First-principles data

[r2SCAN] a Si vacancy with added H near the interface of amorphous SiO2 on amorphous InGaZnO4, 1.8 Å into the amorphous SiO2 from interface 1 (remark: one site in one model; shallow levels aren't counted; the passivant doesn't stay bonded at the defect; the defect moves or rebonds away from this site; includes a wider rearrangement of the stack): stable charge state at the VBM of amorphous InGaZnO₄ = 1 e, equilibrium charge state at EF = EC in a-InGaZnO₄ = -3 e